Computed values

With LDA, we obtain for ordered Mg0.75Hg0.25S (Cmmm) (remark: doubtful: it includes the strain energy of another functional's geometry) a formation energy per atom of -1.2 eV atom⁻¹.